Formula & System & Theory & Remark & Quadrupole coupling C_Q of ¹¹⁵In [MHz] & Field-gradient asymmetry η \\
\hline
amorphous InGaZnO4 & In atom (with a share of the trapped electrons; neighbours O at 2.11, 2.17 and 2.25 Å; nearest metal Zn at 2.56 Å; 3.93 Å from the defect) at interstitial H (charge -1; as a hydroxyl; nearest metals Ga at 2.3 Å, In at 2.4 Å, Ga at 2.4 Å, Ga at 2.6 Å and In at 3.0 Å) & HSE06 on r2SCAN geometries & such values missed their lab check, which had only other elements; a learned potential made the glass; metals trap two of the electrons, and in HSE06 such forms are almost never as stable as charge +1; includes a lasting rearrangement of the glass & -430 & 0.40 \\